Calculated properties

cesium mercury thallium chloride CsHgTlCl6 [No. 149] / HSE06 / me* 0.85 m_e
Cr-Fe-Ni compound CrFe2Ni5 [No. 139] / PBEsol (remark: doubtful) / computed energy band gap 0.0 eV
Al2Se3 [Pna21], at 6 GPa / r2SCAN / direction-averaged hole mass mh (harmonic mean) 0.398 m_e
barium nickel silver oxide Ba4NiAgO8 [No. 65] / SevenNet-0 (machine-learned potential) / bulk modulus 69 GPa